Within r²SCAN, Cu2BeSnS4 (I-4) (temperature: 300) is found to have a maximum directional lattice thermal conductivity at 300 K from the Boltzmann transport equation with r2SCAN of 6.99 W m⁻¹ K⁻¹, a directionally averaged lattice thermal conductivity κ_l at 300 K for a monoisotopic composition (Peierls–Boltzmann equation, r2SCAN) of 7.02 W m⁻¹ K⁻¹, a four-phonon scattering rate of heat-carrying phonons normalized to their total rate at 300 K (Boltzmann equation, r2SCAN functional) of 13.1 %, a phonon MFP at 50% of cumulative κ_L at 300 K from the Boltzmann transport equation with r2SCAN of 137.6 nm, a κ_ph,a (300 K, r2SCAN BTE) of 6.91 W m⁻¹ K⁻¹ and a κ_ph(300 K) parallel to b from the Peierls–Boltzmann equation at the r²SCAN level of 6.91 W m⁻¹ K⁻¹.
Within r²SCAN, CuMg₂InS₄ (I-42m) is found to have a maximum directional lattice thermal conductivity at 300 K from the Boltzmann transport equation with r2SCAN of 8.99 W m⁻¹ K⁻¹.
Si (temperature: 300) was studied in r²SCAN, where its maximum directional lattice thermal conductivity at 300 K from the Boltzmann transport equation with r2SCAN equals 162.91 W m⁻¹ K⁻¹, its directionally averaged lattice thermal conductivity κ_l at 300 K for a monoisotopic composition (Peierls–Boltzmann equation, r2SCAN) equals 172.88 W m⁻¹ K⁻¹, its four-phonon scattering rate of heat-carrying phonons normalized to their total rate at 300 K (Boltzmann equation, r2SCAN functional) equals 7.2 %, its phonon MFP at 50% of cumulative κ_L at 300 K from the Boltzmann transport equation with r2SCAN equals 466.8 nm, its κ_ph,a (300 K, r2SCAN BTE) equals 162.91 W m⁻¹ K⁻¹ and its κ_ph(300 K) parallel to b from the Peierls–Boltzmann equation at the r²SCAN level equals 162.91 W m⁻¹ K⁻¹. Measurements on it find a thermal conductivity of 149 W/(m K) (from heat flux at 100 K/cm gradient).
Hf₃SiO₈ (P-43m) was studied in r²SCAN, where its maximum directional lattice thermal conductivity at 300 K from the Boltzmann transport equation with r2SCAN equals 6.40 W m⁻¹ K⁻¹.
TiTc₂Sb (Fm-3m) (temperature: 300) was studied in r²SCAN (remark: without scattering by electrons; metallic, and in good metals electrons carry most of the heat; the lattice part leaves out scattering by electrons, so may be too high), where its maximum directional lattice thermal conductivity at 300 K from the Boltzmann transport equation with r2SCAN equals 24.33 W m⁻¹ K⁻¹, its directionally averaged lattice thermal conductivity κ_l at 300 K for a monoisotopic composition (Peierls–Boltzmann equation, r2SCAN) equals 25.01 W m⁻¹ K⁻¹, its κ_ph,a (300 K, r2SCAN BTE) equals 24.33 W m⁻¹ K⁻¹, its κ_ph(300 K) parallel to b from the Peierls–Boltzmann equation at the r²SCAN level equals 24.33 W m⁻¹ K⁻¹ and its κ_L along c at 300 K (r2SCAN-BTE) equals 24.33 W m⁻¹ K⁻¹.
chalcopyrite CdSiAs₂ was studied in r2SCAN+rVV10, where its maximum directional lattice thermal conductivity at 300 K from the Boltzmann transport equation with r2SCAN equals 7.70 W m⁻¹ K⁻¹.
ε-InSe (P-6m2) was studied in r2SCAN+rVV10, where its maximum directional lattice thermal conductivity at 300 K from the Boltzmann transport equation with r2SCAN equals 11.48 W m⁻¹ K⁻¹.
Within r2SCAN+rVV10, WTe₃O₁₂ (P-1) is found to have a maximum directional lattice thermal conductivity at 300 K from the Boltzmann transport equation with r2SCAN of 41.52 W m⁻¹ K⁻¹.
Within r2SCAN+rVV10, BiScO₃ (C2/c) is found to have a maximum directional lattice thermal conductivity at 300 K from the Boltzmann transport equation with r2SCAN of 2.69 W m⁻¹ K⁻¹.
Ca₃MoO₆ (R-3) was studied in r²SCAN, where its maximum directional lattice thermal conductivity at 300 K from the Boltzmann transport equation with r2SCAN equals 6.75 W m⁻¹ K⁻¹.
MgMo₃S₄ (P-1) was studied in r²SCAN, where its maximum directional lattice thermal conductivity at 300 K from the Boltzmann transport equation with r2SCAN equals 2.77 W m⁻¹ K⁻¹.
Within r²SCAN, MnIrBr₆ (R-3) (temperature: 300) (remark: without scattering by electrons or spins) is found to have a maximum directional lattice thermal conductivity at 300 K from the Boltzmann transport equation with r2SCAN of 1.62 W m⁻¹ K⁻¹, a directionally averaged lattice thermal conductivity κ_l at 300 K for a monoisotopic composition (Peierls–Boltzmann equation, r2SCAN) of 1.38 W m⁻¹ K⁻¹, a κ_ph,a (300 K, r2SCAN BTE) of 1.25 W m⁻¹ K⁻¹, a κ_ph(300 K) parallel to b from the Peierls–Boltzmann equation at the r²SCAN level of 1.25 W m⁻¹ K⁻¹ and a κ_L along c at 300 K (r2SCAN-BTE) of 1.62 W m⁻¹ K⁻¹.